formula, symmetry, case, theory, remark, binding energy of interstitial iodine to the vacancy excluding ZPE (positive for attraction) [eV], "I–vacancy binding energy (relative to interstitial I, positive for attraction, with r2SCAN ZPE correction) [eV]"
NiSi, "Pnma, No. 62", "I bound to the Ni vacancy, I coordinated by 5 Ni and 4 Si, one Si displaced from its lattice site onto the Ni sublattice", RPBE on rescaled r²SCAN geometries, "not checked against measurements; the lowest interstitial has a host atom off its site, which may take a high barrier to reach; the small cell strains the interstitial, raising its energy", 2.05, 2.05
TiSi2, "Fddd, No. 70", "I bound to the Si vacancy, iodine with 5 Ti and 9 Si in its coordination shell", PBEsol on rescaled r²SCAN geometries, "not checked against measurements; the small cell strains the interstitial, raising its energy", 5.16, 5.16